First-principles data

Task: estimate the HSE06 result for PdNa₂Te₂ (Cmc2₁).
Answer: calculated bandgap 1.11 eV